Computed values

compound & symmetry & system & experiment & method & remark & result \\
\hline
FeSi-type RuSi & P213 & interstitial Fe & - & HSE06 hybrid DFT & an unsure finite-size correction; a lower state may be missing; spin-orbit coupling matters here, and is left out; less sure for a partly filled d or f shell; this method missed its lab check & (+/0) donor level above the valence band 0.32 eV; (+/0) donor level below the conduction band 0.43 eV; (0/-) acceptor level above the valence band 0.58 eV; (0/-) acceptor level below the conduction band 0.17 eV \\
rhombohedral BaTiO3 & - & Sr-for-Ti substitution (Sr_Ti) & - & HSE06 hybrid DFT & the host's gap is unsure & (-/2-) double acceptor level above the valence band 0.68 eV; (-/2-) double acceptor level below the conduction band 3.61 eV \\
polar orthorhombic ZrO2 & - & interstitial Cu atom (Cu_i) & - & G₀W₀@r²SCAN + r²SCAN relaxation energies & a lower state may be missing; less sure for a partly filled d or f shell; the carriers may be the host's own; the host's gap may be too narrow; not converged with the cell's size; not checked against measurements & (3+/2+) triple donor level above the valence band 0.63 eV; (2+/+) double donor level above the valence band 2.10 eV; (+/-) transition level above the valence band 4.57 eV \\
B-Ta2O5 & - & interstitial Pt atom (Pt_i) & - & G₀W₀@r²SCAN + r²SCAN relaxation energies & a lower state may be missing; spin-orbit coupling matters here, and is left out; less sure for a partly filled d or f shell; an unsure finite-size correction; the host's gap is unsure; not converged with the cell's size; not checked against measurements & (4+/2+) transition level above the valence band 2.50 eV \\
CuAu-ordered Ga0.5Al0.5As & - & interstitial N atom (N_i), ordered phase of the alloy & - & G₀W₀@r²SCAN + r²SCAN relaxation energies & a lower state may be missing; not converged with the cell's size; not checked against measurements & (+/0) donor level above the valence band 0.26 eV; (0/-) acceptor level above the valence band 1.03 eV \\
single Hf atom adsorbed on a suspended 2H-MoSe2 monolayer & - & - & - & rev-vdW-DF2 & the same atoms are lower as another defect; such values missed their lab check & (+/0) donor level above the valence band 0.62 eV; (+/0) donor level below the conduction band 0.87 eV; defect level ε(+1/0) with respect to the vacuum level -4.91 eV; (0/-) acceptor level above the valence band 1.49 eV; (0/-) acceptor level below the conduction band 0.00 eV; defect level ε(0/-1) with respect to the vacuum level -4.04 eV \\
Na adatom on free-standing monolayer h-BN & - & - & - & dielectric-dependent range-separated hybrid r²SCAN & such values missed their lab check & (+/0) donor level above the valence band 4.04 eV; defect level ε(+1/0) with respect to the vacuum level -3.81 eV \\
zincblende Si0.5Ge0.5 & F-43m, #216 & Cr-for-Si substitution (Cr_Si), ordered alloy, total magnetic moment 2 μB for q = 0 and 3 μB for q = -1 & - & DD-r²SCAN & may be a broken-symmetry spin state & (0/-) acceptor level above the valence band 0.68 eV; (0/-) acceptor level below the conduction band 0.42 eV \\
AlN & - & C-for-N substitution (C_N), μ_tot(q = +1) = 2 μB, μ_tot(q = 0) = 1 μB & - & DD-r²SCAN & - & (+/0) donor level above the valence band 1.19 eV; (+/0) donor level below the conduction band 5.46 eV \\
α-Si3N4 & P31c, #159 & Ta-for-Si substitution (Ta_Si), 6c Wyckoff site, 4 N neighbors, mean distance 1.74 Å & - & r²SCAN with HSE06 band edges & spin-orbit coupling matters here, and is left out; less sure for a partly filled d or f shell; an unsure finite-size correction; the host's gap may be too narrow; this method missed its lab check & (-/3-) transition level above the valence band 5.40 eV; (-/3-) transition level below the conduction band 0.73 eV \\
quartz (SiO2) & P3_221, #154 & Cd-for-Si substitution (Cd_Si), μ_tot(q = -1) = 1 μB, μ_tot(q = -2) = 0 μB & - & HISS & this method missed its lab check & (-/2-) double acceptor level above the valence band 3.85 eV; (-/2-) double acceptor level below the conduction band 5.12 eV \\
ordered Hf0.5Zr0.5O2 & Pc, #7 & Pt-for-Hf substitution (Pt_Hf), μ_tot(q = +1) = 1 μB, μ_tot(q = 0) = 0 μB & - & HISS & this method missed its lab check & (+/0) donor level above the valence band 1.45 eV; (+/0) donor level below the conduction band 5.04 eV \\
GaN & - & interstitial Ir atom (Ir_i), total magnetic moment 0 μB for q = +3 and 1 μB for q = +2, metastable configuration at q = +2 & - & HISS & one charge is never the lowest (negative U); this method missed its lab check & (3+/2+) triple donor level above the valence band 2.02 eV; (3+/2+) triple donor level below the conduction band 2.04 eV \\
4H-SiC & - & Ca-for-C substitution (Ca_C), 2b site, CN = 4 (Si), d_avg = 1.88 Å & - & HSE06 hybrid DFT & a charge may not be stable; the host's gap may be too narrow & (2+/+) double donor level above the valence band 1.62 eV; (2+/+) double donor level below the conduction band 1.51 eV; (+/0) donor level above the valence band 1.80 eV; (+/0) donor level below the conduction band 1.34 eV; (-/2-) double acceptor level above the valence band 3.01 eV; (-/2-) double acceptor level below the conduction band 0.13 eV \\
ferroelectric LiNbO3 & R3c, #161 & Cr-for-Li substitution (Cr_Li) & - & r²SCAN with HSE06 band edges & less sure for a partly filled d or f shell; a charge may not be stable; the host's gap is unsure; this method missed its lab check & (4+/3+) transition level above the valence band 1.45 eV; (4+/3+) transition level below the conduction band 3.58 eV \\
diamond-cubic Ge & Fd-3m & Fe on Ge's site & Ge (Fd-3m): defect level above the valence band = 0.345 eV (for Fe, acceptor -/0, substitutional, DLTS), defect level below the conduction band = 0.27 eV (for Fe, acceptor) & r²SCAN with HSE06 band edges & an unsure finite-size correction; spin-orbit coupling matters here, and is left out; less sure for a partly filled d or f shell; this method missed its lab check & (0/-) acceptor level above the valence band 0.22 eV; (0/-) acceptor level below the conduction band 0.54 eV \\
diamond (C) & - & Si–vacancy pair (V_C–Si_C), lowest formation energy configuration for each q & - & HSE06 hybrid DFT & - & (-/2-) double acceptor level above the valence band 2.29 eV; linear pressure coefficient of ε(-1/-2) − E_VBM 1 meV/GPa; d[EC − ε(-1/-2)]/dP 5 meV/GPa \\
Zr_Mo+V_S defect complex in free-standing 2H-MoS2 single layer & - & - & - & dielectric-dependent range-separated hybrid r²SCAN & such values missed their lab check & (-/2-) double acceptor level above the valence band 2.17 eV; (-/2-) double acceptor level below the conduction band 0.58 eV; defect level ε(-1/-2) with respect to the vacuum level -4.49 eV \\
baddeleyite-type HfO2 & - & interstitial Fe atom (Fe_i) & - & HSE06 hybrid DFT & a lower state may be missing; less sure for a partly filled d or f shell; the host's gap may be too narrow; this method missed its lab check & (0/-) acceptor level above the valence band 5.09 eV; (0/-) acceptor level below the conduction band 0.59 eV \\
H-for-Se substitution in suspended single-layer penta-PdSe2 & - & - & - & rev-vdW-DF2 & such values missed their lab check & (+/0) donor level above the valence band 0.33 eV; (+/0) donor level below the conduction band 1.06 eV; defect level ε(+1/0) with respect to the vacuum level -5.26 eV; (0/-) acceptor level above the valence band 0.76 eV; (0/-) acceptor level below the conduction band 0.63 eV; defect level ε(0/-1) with respect to the vacuum level -4.83 eV \\
amorphous BN (sp²-bonded) containing one interstitial Sn atom & - & lowest-energy site per supercell, averaged over supercells & - & DD-PBE0 on r²SCAN geometries & not checked against measurements; the glass is a bond-switching model; the guest binds to a flaw of the glass in some cells; an electronic state is unsure; this method may prefer other sites & (2+/0) transition level above the valence band 2.28 eV \\
2H-MoTe2 & - & P-for-Mo substitution (P_Mo) & - & r²SCAN+rVV10 with HSE06 band edges & this method missed its lab check & (+/0) donor level above the valence band 0.29 eV; (+/0) donor level below the conduction band 0.90 eV; (0/-) acceptor level above the valence band 0.67 eV; (0/-) acceptor level below the conduction band 0.52 eV \\
Sn-substitutional Al in freestanding ML 1T-SnS2 & - & - & - & rev-vdW-DF2 & such values missed their lab check & (2+/+) double donor level above the valence band -0.40 eV; (2+/+) double donor level below the conduction band 1.88 eV; defect level ε(+2/+1) with respect to the vacuum level -7.34 eV; (+/-) transition level above the valence band 0.53 eV; (+/-) transition level below the conduction band 0.95 eV; defect level ε(+1/-1) with respect to the vacuum level -6.42 eV \\
A-La2O3 & - & Fe-for-La substitution (Fe_La), lowest formation energy configuration for each q & - & r2SCAN meta-GGA & not checked against measurements & (+/0) donor level above the valence band 0.06 eV; linear pressure coefficient of ε(+1/0) − E_VBM -2 meV/GPa; d[EC − ε(+1/0)]/dP 4 meV/GPa \\